DFT results

At the r²SCAN+D4 level, CHNCl$_4$ [P$\bar{1}$] shows a net magnetic moment μ of 0.00 μ_B/atom.
At the DFT (r2SCAN) level, BiF$_2$OTl [P4/nmm] shows a net magnetic moment μ of 0.00 μ_B/atom.